DFT results

tetragonal AuBr (gold(I) bromide) (P4_2/ncm), -2% [100] uniaxial strain / PBE+D3(BJ) (remark: without LO-TO splitting) / top optical phonon 240 cm-1
rhombohedral Lu2NdO6Y (R32) / SevenNet-l3i5+D3(BJ) (machine-learned potential) (remark: without LO-TO splitting) / top optical phonon 663 cm-1